HSE run on TiSnPb₂O₆ [Fm3̄m, #225] finished: computed lowest direct band-gap energy E_dir = 3.757 eV
GGA-PBEsol run on Sn₂TiGa₃N₂ [P3m1, #156] finished: electronic density of states near the Fermi level (within about 0.2 eV) = 0.343 states/eV per atom
PBEsol+D3 run on Mg3Cd2ZnTe6 [P-4m2] finished: hole conductivity effective mass (directional harmonic mean) = 0.302 m_e
DFT-LDA run on Ru₃Ir₃Nb₂ [P3̄m1, #164] finished: computed band gap = 0.00 eV
PBEsol+DMFT run on NiPtCo₂ [P4/mmm, #123], biaxially strained by -2.4% in the (001) plane finished: computed band gap = 0.00 eV
SevenNet-0 (machine-learned potential) run on AlFeGe [P4/nmm, #129] finished: C44 = 17.71 GPa, Poisson's ratio (Hill) = 0.391, polycrystalline longitudinal sound velocity = 5.101 km s⁻¹, shear sound speed (polycrystalline) = 2.161 km s⁻¹, Debye temperature from elastic constants = 298.0 K
GGA-PBEsol run on Ni₆SrBa [R3̄m, #166], external pressure of 4 GPa finished: electronic density of states near the Fermi level (within about 0.2 eV) = 0.876 states/eV per atom
HSEsol run on RhSn [Pm-3m] (remark: doubtful: it includes the strain energy of another functional's geometry) finished: relative energy E_rel (reference: P213 structure) = 165.6 meV per atom
PET-MAD-S 1.6 (machine-learned potential) run on BaCF [C2/m] finished: bulk modulus = 48 GPa
DFT-LDA run on RuV₇ [I4/mmm, #139] finished: V/N = 12.6 Å³ per atom
GGA-PBEsol run on CrRh5 [Cmmm] finished: lattice parameter a = 3.759 Å, length of lattice vector b = 11.25 Å, c = 3.772 Å, mass density = 11.79 g/cm3, nearest-neighbor distance averaged over all atoms = 2.620 Å
PBEsol+DMFT run on TaMoS2Te2 [P3m1] finished: computed band gap = 0.00 eV
r²SCAN run on AlGa₂N₂P [Imm2, #44] finished: V/N = 13.7 Å³ per atom
optB86b-vdW run on IrFeYSi₂ [I4̄m2, #119], biaxially strained by +1% in the (001) plane finished: electronic density of states near the Fermi level (within about 0.2 eV) = 0.424 states/eV per atom
PET-OMat-S (machine-learned potential) run on AuPd₅ [P4/mmm, #123] finished: E_form = -0.03 eV atom⁻¹
r2SCAN+D3(BJ) run on AgF₂ [Cmce, #64], biaxially strained by +0.5% in the (010) plane finished: electronic density of states near the Fermi level (within about 0.2 eV) = 0.541 states/eV per atom, energy difference ΔE with respect to the unstrained lattice = 0.252 meV per atom, average in-plane stress (tensile positive) = 0.722 GPa